{"formula": "ordered Mg0.5Zn0.5O", "sg": "Pmn21, no. 31", "xc": "PET-MAD-S 1.6 (machine-learned potential)", "volume [Å³/atom]": 12.3}
{"formula": "ferroelectric orthorhombic ZrO2", "case": "(001) plane strained biaxially by +2%", "xc": "PET-MAD-S 1.6 (machine-learned potential)", "energy relative to the unstrained cell [meV/atom]": 11.63, "mean in-plane stress, positive in tension [GPa]": 7.739}
{"formula": "Li2ZrTeO6", "sg": "R3, no. 146", "xc": "DFT (PBE)", "remark": "without LO-TO splitting", "highest zone-center phonon [cm-1]": 767}
{"formula": "NiAl7", "sg": "C2/m, no. 12", "case": "(001) plane strained biaxially by -2.25%, remaining dimensions unchanged", "xc": "r2SCAN meta-GGA", "energy relative to the unstrained cell [meV/atom]": 12.56, "mean in-plane stress, positive in tension [GPa]": -6.502}
{"formula": "CuO", "case": "isolated sheet, lattice parameters set to SnO values", "xc": "DFT (PBE)", "work function [eV]": 5.70}
{"formula": "B1 NaH", "case": "uniaxially strained by +2.4% along [001], zero transverse strain", "xc": "DFT (PBEsol)", "electron effective mass [m_e]": 0.46}
{"formula": "Ag2SiO3", "sg": "Cmcm", "xc": "DFT (PBE)", "electron effective mass [m_e]": 0.65}
{"formula": "Ni2Ge3", "sg": "P-3m1", "xc": "PET-OMat-S (machine-learned potential)", "remark": "doubtful: it relaxed to a cell whose proportions differ from the given one's by over 8%", "shear modulus (Hill average) [GPa]": 15.53, "Young's modulus (Hill average) [GPa]": 44.52, "elastic constant C11 [GPa]": 126.9, "elastic constant C12 [GPa]": 98.40, "elastic constant C13 [GPa]": 98.29, "elastic constant C33 [GPa]": 159.5}
{"formula": "Li6CoBi2", "sg": "P-62m", "xc": "DFT-LDA", "remark": "doubtful", "density of states within about 0.2 eV of the Fermi level [states/eV per atom]": 0.648}
{"formula": "PtAu", "sg": "Fd-3m, no. 227", "xc": "DFT (PBEsol)", "density [g/cm³]": 20.32, "mean distance to the nearest neighbour [Å]": 2.830, "lattice constant a [Å]": 8.003}
{"formula": "Na5LiS6", "sg": "Amm2, no. 38", "case": "(010) plane strained biaxially by +2.4%, remaining dimensions unchanged", "xc": "DFT (PBEsol)", "hole mass (harmonic mean over directions) [m_e]": 0.970, "energy relative to the unstrained cell [meV/atom]": 4.573, "mean in-plane stress, positive in tension [GPa]": 1.601}
{"formula": "GeSi5", "sg": "P3m1, no. 156", "xc": "DFT (PBE)", "electron effective mass [m_e]": 0.30}
{"formula": "Ca3In2As4", "sg": "Pnnm", "case": "-1.5% biaxial strain in the (010) plane", "xc": "DFT (PBEsol)", "remark": "doubtful: the gap is so narrow that the bands may be inverted", "hole mass (harmonic mean over directions) [m_e]": 0.079}
{"formula": "SrPbTi2O6", "sg": "Fm-3m, no. 225", "xc": "SevenNet-l3i5 (machine-learned potential)", "volume [Å³/atom]": 12.4}
{"formula": "Al2O3", "sg": "R3m, no. 160", "case": "uniaxially strained by -0.75% along [11-20]", "xc": "rigid-ion Morse (force field)", "energy relative to the unstrained cell [meV/atom]": 0.270, "uniaxial stress, positive in tension [GPa]": -1.411}
{"formula": "Lu2Si2O7", "sg": "C2/m", "case": "-1% biaxial strain in the (010) plane", "xc": "MACE-MPA-0 (machine-learned potential)", "energy relative to the unstrained cell [meV/atom]": 2.065, "mean in-plane stress, positive in tension [GPa]": -2.615}
{"formula": "Ba2AlTaO6", "sg": "Fm-3m, no. 225", "xc": "DFT (PBE)", "bulk modulus [GPa]": 163}
{"formula": "AlNbO4", "sg": "Pnc2", "case": "-1.5% biaxial strain in the (100) plane", "xc": "DFT (PBEsol)", "lattice constant a [Å]": 4.874, "lattice constant b [Å]": 4.534, "lattice constant c [Å]": 5.367, "density [g/cm³]": 5.149, "mean distance to the nearest neighbour [Å]": 1.877, "shortest distance from Al to its first shell of neighbours [Å]": 1.843}
{"formula": "ordered BiGa0.5In0.5S3", "sg": "P-6m2, no. 187", "xc": "DFT (PBEsol)", "calculated smallest direct gap [eV]": 0.745}
{"formula": "Sn4C3Ge", "sg": "P3m1, no. 156", "case": "(11-20) plane strained biaxially by -3.6%", "xc": "rev-vdW-DF2", "strain normal to the (11-20) plane [%]": 3.454}
{"formula": "CoNi2Si6", "sg": "P-3m1, no. 164", "case": "(0001) plane strained biaxially by +0.75%", "xc": "DFT-LDA", "density of states within about 0.2 eV of the Fermi level [states/eV per atom]": 0.203}
{"formula": "NbW3S8", "sg": "Cm, no. 8", "case": "uniaxially strained by -2% along [010]", "xc": "DFT-LDA", "calculated band gap [eV]": 0.00}
{"formula": "SnSi2O6", "sg": "C222, no. 21", "xc": "DFT (PBE)", "calculated smallest direct gap [eV]": 3.201}
{"formula": "Zr2Sn3S5Se5", "sg": "P3m1", "case": "on the lattice of Ti2Sn3S5Se5", "xc": "rev-vdW-DF2", "calculated band gap [eV]": 0.29}
{"formula": "PbHfO3", "sg": "Amm2", "case": "+1.2% biaxial strain in the (100) plane", "xc": "DFT (PBEsol)", "hole mass (harmonic mean over directions) [m_e]": 0.577, "energy relative to the unstrained cell [meV/atom]": 3.289, "mean in-plane stress, positive in tension [GPa]": 3.231}
{"formula": "In2Al3NP4", "sg": "Cm, no. 8", "case": "(010) plane strained biaxially by -1%", "xc": "HSE06@PBE", "calculated smallest direct gap [eV]": 1.652}
{"formula": "CsCoGaF6", "sg": "Imma, no. 74", "xc": "r2SCAN meta-GGA", "magnetic moment [μB/atom]": 0.00}
{"formula": "IrPt3Si4", "sg": "Pm", "xc": "r2SCAN meta-GGA", "remark": "doubtful: it includes the strain energy of another functional's geometry", "formation energy [eV/atom]": -0.74}
{"formula": "Pb3ZnO4", "sg": "P4/mmm, no. 123", "xc": "rVV10", "volume [Å³/atom]": 17.6}
{"formula": "Sr2CaMoO6", "sg": "Fm-3m, no. 225", "xc": "DFT-LDA", "bulk modulus [GPa]": 143}
{"formula": "Ba2STe", "sg": "R-3m", "case": "+1.5% biaxial strain in the (0001) plane", "xc": "PET-OMAD-S+D3(BJ) (machine-learned potential)", "energy relative to the unstrained cell [meV/atom]": 2.608, "mean in-plane stress, positive in tension [GPa]": 0.806}
{"formula": "τ-MnAl", "sg": "P4/mmm, no. 123", "xc": "r²SCAN+rVV10", "elastic constant C12 [GPa]": 17.74, "elastic constant C13 [GPa]": 88.09, "elastic constant C33 [GPa]": 124.6, "elastic constant C44 [GPa]": 130.3, "largest spin moment on one atom [μB]": 2.746, "observed": "MnAl (τ, P4/mmm): ordered moment 1.94 μB (for Mn)"}